Computed values

When tetragonal AlInAs2(100) [zincblende (110)] deposited on tetragonal InGaAs2(112) [zincblende (110)], lattice match 3 is calculated with r2SCAN+rVV10, the work of separation is 1.69 J/m², the shortest distance across is 2.46 Å and the interface dipole is 0.12 eV.
When Cd(0001) on top of W-terminated W2B(001) (CuAl2 structure) is calculated with r2SCAN+rVV10, the work of separation is 2.77 J/m², the contact angle is 0 degrees and the spacing is 2.37 Å.
We ran r2SCAN+rVV10 on Fm-3m YN(100) on Pm-3m KZnF3(100) and found that its work of separation is 1.59 J/m², its shortest distance across is 2.03 Å and its interface dipole is -0.64 eV.
When fcc Pd(111) deposited on orthorhombic Si2CN4(100) is calculated with r2SCAN+rVV10 (remark: this method failed a lab check: work of separation), the work of separation is 1.67 J/m².
We ran r2SCAN+rVV10 on Cu(111) on top of TiSi2(001) (C54 structure) (remark: this method failed its lab check) and found that its work of separation is 3.30 J/m², its work of adhesion (at most twice the metal's surface energy) is 3.30 J/m² and its contact angle is 39 degrees.
When Pbcm PbO(100) on F-43m CdSe(110) is calculated with r2SCAN+rVV10, the work of separation is 0.24 J/m², the shortest distance across is 3.65 Å and the interface dipole is -0.26 eV.
We ran r2SCAN+rVV10 on Y(0001) on top of VB(101) (CrB structure) and found that its work of separation is 3.22 J/m², its work of adhesion (at most twice the metal's surface energy) is 2.42 J/m², its contact angle is 0 degrees and its spacing is 1.94 Å.
When SnSe(100) [Pnma] deposited on tetragonal TlInTe2(100) is calculated with r2SCAN+rVV10, the work of separation is 0.22 J/m², the shortest distance across is 3.51 Å and the interface dipole is -0.03 eV.
We ran r2SCAN+rVV10 on rutile RuO2(110) deposited on cubic InSb(110) (remark: this method failed a lab check: work of separation) and found that its work of separation is 1.25 J/m².
When Fd-3m PrPt2(100) on Pnma Sb2Se3(100) is calculated with r2SCAN+rVV10 (remark: this method failed a lab check: work of separation), the work of separation is 2.52 J/m².
When tetragonal Pd4Se(100) deposited on cubic CdTe(110) is calculated with r2SCAN+rVV10 (remark: this method failed a lab check: work of separation), the work of separation is 1.79 J/m².
We ran r2SCAN+rVV10 on Ta(110) on top of MoSi-terminated Mo3Si(001) (A15 structure) (remark: this method failed its lab check) and found that its work of separation is 4.84 J/m², its work of adhesion (at most twice the metal's surface energy) is 4.84 J/m² and its contact angle is 46 degrees.